DFT results

Within HSE06 on r²SCAN geometries, an extra Ir atom in amorphous ZrO2 (charge +1, Fermi level at mid-gap, mean over cells' lowest sites) (remark: not checked against measurements; a learned potential made the glass) is found to have a solution energy (atomic Ir reference) of -4.31 eV.
Within r²SCAN on r²SCAN+rVV10 geometries, an O atom (in a molecule with no bond to the surface; bonded to C; accepting 2 H bonds from O) of intact adsorbed acetone on silicon (100) surface (2×1) whose dimers each carry one hydrogen atom and one OH group, with all the groups on the same side of the row (adsorption density 0.85 nm⁻²) (remark: the surface is metastable, as it has a lower form; at best metastable, as a reacted form is lower; less sure, as electrons probably drifted into a level that the hole pulls down; a charge-transfer final state, so the main line may lie higher) is found to have a final-state Bader charge of O, including the core-hole charge of -0.73 e and an extra electrons in the adsorbate's Bader volumes with the core hole relative to the ground state (overestimate of charge transfer) of 0.46.
The band of the bend of OH bonded to two Hf (the 2nd highest in wavenumber of 4 such; one mode per cell) at the reacting site before the step O-H* + HfCl4 → O-HfCl3* + HCl on amorphous HfO2 with a surface OH density of 6.7 nm⁻² (A_cell = 1.2 nm²) was studied in rev-vdW-DF2 (remark: such values missed their lab check in r2SCAN+rVV10; one small patch, and a learned potential made the glass), where its harmonic vibrational wavenumber ν̃ equals 744 cm⁻¹.
O on C's site next to Sc on Si's site in 4H-SiC (P63mc) (in its lowest form at each charge) was studied in DD-r²SCAN (remark: not checked against measurements), where its charge-state +1 relaxation volume, Fermi level pinned to the valence band edge equals 6.1 Å3, its relaxation volume in charge state +1 with the Fermi level at the conduction band minimum equals 6.6 Å3, its linear strain dependence of the formation energy under in-plane biaxial tension on (001), defect charge +1, Fermi level pinned at the valence band edge equals -265 meV/%, its dE_f/dε for uniaxial stress ∥ [100] (ε > 0 in tension, q = +1, EF = E_VBM, min. over orientations) equals -125 meV/% and its maximum strain derivative of the defect formation energy over orientations, uniaxial tension along [100], charge state +1, Fermi level at the VBM equals -67 meV/%.
Within transition-state theory on r²SCAN+rVV10, the reaction Si-O + HBr → Si-Br + H-O of one molecule with one Si-O bond in amorphous SiO2 (OH/Si = 1/6, modeled as Si36O75H6) (at a typical Si–O–Si linkage of 170°, breaking bond 1.61 Å, target Si bonded to 4 O, leaving O to 2 Si) (remark: not checked against measurements; the glass is a bond-switching model; rough, as the saddle's unstable mode wasn't resolved; the attacked bond doesn't fully break; a higher saddle may lie on the way; no tunnelling or back reaction) is found to have a log10 prefactor (s⁻¹, incl. ZPE term, 25 °C) of 10.4, a log10 of the rate constant in s⁻¹ from the pre-reaction complex at 400 °C of -4.2, a log10 of the rate in s⁻¹, normalized per bond, at the equilibrium gas loading for 1 bar and 400 °C of -9.9, a log10 prefactor (s⁻¹, incl. ZPE term, 400 °C) of 11.1, a log10 of the rate constant in s⁻¹ from the pre-reaction complex at 900 °C of 2.5 and a log10 of the rate in s⁻¹, normalized per bond, at the equilibrium gas loading for 1 bar and 900 °C of -3.5.
Within ωB97M-V//ωB97X-D3(BJ), the gas-phase abstraction MoH2Cp2 + F → MoHCp2 + HF is found to have an Eckart tunneling correction factor for the highest transition state at 100 °C of 1, an Eckart tunneling correction factor for the highest transition state at 200 °C of 1, an Eckart tunneling correction factor for the highest transition state at 300 °C of 1 and an Eckart tunneling correction factor for the highest transition state at 400 °C of 1.
Mg on Ge's site in alpha-quartz GeO2 (P3121) (net spin 4 μB at charge +2 and 3 μB at charge +1, in a metastable form at charge +1) was studied in DD-r²SCAN (remark: it has rearranged away from the named sites; the same atoms are lower as another defect; the spin is unsure), where its (+2/+1) level relative to the valence band maximum equals 2.15 eV and its (+2/+1) level's depth below the conduction band minimum equals 5.68 eV.
the N2 interstitial in amorphous Ga-Zn oxide with a cation ratio of Ga:Zn = 2:1 (mean over sites beside voids) was studied in HSE06 (remark: a learned potential made the glass; not checked against measurements; a lower hop is often missed; one hop doesn't show how mobile it is), where its lowest barrier for an elementary N2 migration step at charge 0 equals 1.41 eV.